crystal & space group & theory & remark & energy of mixing from Cd2SnSe4 and Cd2SnS4 in the I-4 structure [meV/atom] \\
\hline
Cd2 S2 Se2 Sn1 & P1, no. 1 & SOGGA11-X & doubtful: it includes the strain energy of another functional's geometry & 1.728 \\